Computed values

## PbI2 in P63/mmc
r2SCAN+rVV10 results
density: 6.11 g/cm³
energy above competing phases: 82 meV/atom
cohesive energy: 2.65 eV/atom
lab value: PbI2 (2H, P-3m1): density 6.16 g/cm³; PbI2 (P-3m1): cohesive energy 1.97 eV per atom

## hexagonal KLiWO$_4$ (lithium potassium tungstate) in P6$_3$
r2SCAN+rVV10 results
density: 4.12 g/cm³
energy above competing phases: 28 meV/atom
cohesive energy: 5.58 eV/atom

## cubic potassium hexachlorostannate in Fm-3m
r2SCAN+rVV10 results
density: 2.82 g/cm³
energy above competing phases: 6 meV/atom
cohesive energy: 3.25 eV/atom
lab value: density 2.7 g/cm³ (cubic I1_1)

## orthorhombic gadolinium platinum phosphide Gd$_2$Pt$_8$P in Amm2
r²SCAN results
density: 15.98 g/cm³
energy above competing phases: -50 meV/atom
cohesive energy: 6.12 eV/atom
states at Fermi level: 0.37 per eV per atom

## Ba2Rh in P-3m1
PBE results
density: 4.77 g/cm³
energy above competing phases: -64 meV/atom
cohesive energy: 3.33 eV/atom
states at Fermi level: 0.73 per eV per atom

## orthorhombic vanadium iron gallium germanide V$_7$Fe$_{14}$Ga$_3$Ge$_4$ in Immm
r²SCAN results
density: 8.12 g/cm³
energy above competing phases: 63 meV/atom
cohesive energy: 4.52 eV/atom
states at Fermi level: 0.44 per eV per atom

## wolframite-type zinc molybdate
r2SCAN+D4 results
density: 5.78 g/cm³
energy above competing phases: -42 meV/atom
lab value: ZnMoO4 (P-1): density 4.34 g/cm³

## tetragonal K$_3$BrCl$_2$ in I4/mmm
r2SCAN+rVV10 results
density: 2.33 g/cm³
energy above competing phases: 7 meV/atom
cohesive energy: 3.32 eV/atom